With HSE06, we obtain for a (100) slab of Ti₂MoAl₃ (ca. 8 Å thick, in the ordered crystal's own setting, outermost Al sites occupied by Si) a DOS near EF (about ±0.2 eV) of 0.386 states/eV per atom.
With PBEsol, we obtain for Mg₂GeO₄ (space group #227) a harmonic mean of the directional hole effective masses of 0.891 m₀.
With LDA, we obtain for the W_{Ti} defect (site 3 of 3) in Ti₅Pd (space group #65) (doped with 5% tungsten) a DOS near EF (about ±0.4 eV) of 1.387 states/eV per atom.
Calculations on a two-dimensional crystal of orthorhombic Sb₂S₃ (1L) with LDA yield an IP of 5.48 eV.
Calculations on InAlGaBP₄ (space group #6) with PBEsol yield a B0 of 86 GPa.
Calculations on the neutral V_{O} defect (3-fold site) in In₆ReO₁₂ (space group #148) (38-atom cell, μi = μi(pure element)) with r2SCAN+rVV10 (remark: doubtful: it includes the strain energy of another functional's geometry) yield an energy of formation of 3.77 eV.
Calculations on Sr₃Zn₆Al₃Si₂Ge (space group #5) with SevenNet-l3i5 (machine-learned potential) yield a polycrystalline shear modulus in the Voigt-Reuss-Hill approximation of 20.80 GPa, a VRH Young's modulus of 55.45 GPa, an ω_max(Γ) of the simulation cell of 274.3 cm⁻¹, a ΔH_mix relative to SrZn₂AlSi (Imm2) and SrZn₂AlGe (Imm2) of -1.938 meV/atom, a Poisson's ratio νH in the Hill approximation of 0.333 and an isotropic aggregate VP of 4.186 km/s.
Calculations on the (10-10) facet of Zr₃PtPd₂Al₃ (space group #189) (d_slab = 11.9 Å) with WC (remark: doubtful: it includes the strain energy of another functional's geometry) yield an E_surf of 2.14 J/m2.